Task: estimate the DFT-PBEsol result for ordered MgS0.5Se0.5 (R-3m) (at a pressure of 10 GPa).
Answer: lowest zone-centre optic mode frequency (negative when imaginary) 174.9 cm^-1, average κ_L at 300 K 13.73 W m⁻¹ K⁻¹, phonon thermal conductivity perpendicular to the c-axis at 300 K 13.32 W m⁻¹ K⁻¹, c-axis κ_lat at 300 K 14.55 W m⁻¹ K⁻¹ and Tr(κ_L)/3 at 300 K with zero isotopic mass variance 14.53 W m⁻¹ K⁻¹

Task: estimate the DFT-r2SCAN result for Zn2HgSe3 (I212121).
Answer: theoretical density 7.033 g/cc, average nearest-neighbor distance 2.529 Å, unit cell dimension a 4.128 Å, b-axis length 6.965 Å, lattice parameter c 18.66 Å and average distance from the Se site to its 4 nearest neighbors 2.570 Å

Q: What does TM give for InZnIrZr (F-43m)?
A: The formation energy is -0.48 eV per atom.

Task: estimate the DFT-PBEsol result for Z phase (CrTaN) ((001) biaxial strain, ε = +0.75%).
Answer: electronic DOS in a window of about ±0.2 eV centered on the Fermi energy 0.369 states/eV per atom, E_strain 3.102 meV atom⁻¹ and average of the two in-plane principal stresses (tension taken as positive) 5.708 GPa

Q: What does SCAN0 give for Ga3CuAs2Se2 (P-4m2) (at a pressure of 4.5 GPa)?
A: The average volume per atom is 20.8 Å^3/atom.

Task: estimate the DFT-r2SCAN result for Sn3Cd5Se8 (R-3m) ((0001) biaxial strain, ε = -1.5%).
Answer: lowest zone-centre optic mode frequency (negative when imaginary) 43.39 cm^-1

Q: What does DFT (LDA) give for ScRbTe2 (P6_3/mmc)?
A: The average volume per atom is 31.4 Å^3/atom.

Task: estimate the HSE12 result for YLa2O3 (C2/m).
Answer: calculated E_g 0.00 eV

Q: What does DD-RSH-CAM give for BiCa2ScO6 (R3)?
A: The calculated min. direct gap is 5.264 eV.

Task: estimate the DFT-r2SCAN result for AgCuZn2 (Pmmn) (on the lattice of PdCuZn2).
Answer: electronic DOS in a window of about ±0.4 eV centered on the Fermi energy 0.248 states/eV per atom

Task: estimate the AM05 result for ordered Cd0.625Hg0.375S (P3m1).
Answer: calculated min. direct gap 0.330 eV

Task: estimate the rVV10 result for ordered GeTe0.25S0.25Se1.5 (P3m1).
Answer: theoretical density 5.338 g/cc, average nearest-neighbor distance 2.596 Å, unit cell dimension a 7.357 Å, lattice parameter c 6.133 Å, average bond length from S to its 3 closest atoms 2.474 Å and average bond length from Te to its 3 closest atoms 2.930 Å

Q: What does DFT-r2SCAN give for Sn4AgPd (P4/mmm)?
A: The electronic DOS in a window of about ±0.4 eV centered on the Fermi energy is 0.422 states/eV per atom.

Q: What does DFT-HSE06 give for HfSiSe4 (I4_1/amd)?
A: The formation energy is -0.84 eV per atom.

Q: What does DFT-HSE06 give for AuScBa2O6 (Fm-3m)?
A: The VRH Poisson's ratio is 0.253, the longitudinal sound velocity v_l (polycrystalline) is 6.045 km/s, the aggregate shear-wave velocity V_S is 3.476 km/s and the θ_D from elastic constants is 481.9 K.

Q: What does SCAN give for Ge3Se5O (P1) (remark: doubtful: it includes the strain energy of another functional's geometry)?
A: The E_mix (ref. GeO2 and GeSe2, both P3121) is 53.98 meV atom⁻¹.